compound	functional	remark	result
H adsorbed on free-standing single-layer GaS	HSE	the same atoms are lower as another defect; such sites, shapes and spins missed their lab check	height of the H atom above the sheet's outer atomic plane (charge 0) 1.18 Å; Bader charge of the H atom (charge 0) 0.02 e; net spin moment (charge -1) 0.0 μB; distance from the H atom to its nearest neighbour, Ga (charge -1) 1.55 Å; height of the H atom above the sheet's outer atomic plane (charge -1) 2.25 Å; Bader charge of the H atom (charge -1) -0.35 e
hydrogen ad-atom on a single freestanding sheet of 2H-phase WS2	HSE	such sites, shapes and spins missed their lab check	height of the H atom above the sheet's outer atomic plane (charge 0) 1.10 Å; Bader charge of the H atom (charge 0) 0.02 e; net spin moment (charge -1) 0.0 μB; distance from the H atom to its nearest neighbour, S (charge -1) 1.42 Å; height of the H atom above the sheet's outer atomic plane (charge -1) 1.12 Å; Bader charge of the H atom (charge -1) -0.07 e